r2SCAN+rVV10 gives the reaction Mg-O + H2O → Mg-OH + H-O of one molecule with one Mg-O bond in glassy MgAl2O4 (at one 2.08 Å bond picked as typical, with the attacked Mg bonded to 5 O, and the leaving O to 1 Al and 3 Mg at angles of 89°, 109° and 128° to the bond, with the molecule beside it, before it reacts) (remark: a learned potential made the glass; other bonds change too) a net charge on the attacked Mg by Bader partitioning of 1.68 e, a net Bader charge on the departing O of -1.64 e, a net atomic charge of the molecule's O from Bader analysis of -1.44 e and a QTAIM charge of the transferred H atom of 0.66 e.

r2SCAN+rVV10 gives the reaction Mg-O + HF → Mg-F + H-O of one molecule with one Mg-O bond in glassy MgSiO3 (at one 3.05 Å bond picked as typical, with the attacked Mg bonded to 5 O, and the leaving O to 2 Si at angles of 77° and 149° to the bond, in the product) (remark: a learned potential made the glass; other bonds change too; the attacked bond doesn't fully break) a net charge on the attacked Mg by Bader partitioning of 1.72 e, a net Bader charge on the departing O of -1.54 e, a net atomic charge of the molecule's F from Bader analysis of -0.88 e and a QTAIM charge of the transferred H atom of 0.69 e.